Task: estimate the r2SCAN+rVV10 result for the band of the twist of CH2 bonded to C and O (mixed with the rock of CH3 bonded to C; 3 modes per cell) at the reacting site after the step O-H* + Hf(OEt)4 → O-Hf(OEt)3* + EtOH on low-cristobalite SiO2(101) (single-silanol coverage: 4.9 nm⁻²) (1.6 nm² surface cell) (remark: such values missed their lab check in r2SCAN+rVV10; the product may have lower forms).
Answer: minimum harmonic wavenumber among the band's modes 1300 1/cm and max. harmonic freq. in the band 1313 1/cm

Q: What does r2SCAN+rVV10 give for the band of the C-C stretch of CH bonded to two C and Ru (mixed with the C-C stretch of CH2 bonded to two C; bend of CH bonded to two C and Ru; the higher in wavenumber of 2 such; 2 modes per cell) at the reacting site after the step Ru(EtCp)2 → C14H17Ru* + H* (Ru(EtCp)2 dissociates at a C-H bond of an ethyl's CH3) on uncovered (111) face of iridium (1.0 nm² surface cell) (remark: such values missed their lab check in r2SCAN+rVV10; the product may have lower forms)?
A: The minimum harmonic wavenumber among the band's modes is 1483 1/cm and the max. harmonic freq. in the band is 1495 1/cm.